* TaNbN2 (P-6m2): r2SCAN bulk modulus 346 GPa
* Tl2Ge2O7 (Fd-3m, cubic): r2SCAN cell volume per atom 11.1 Å^3/atom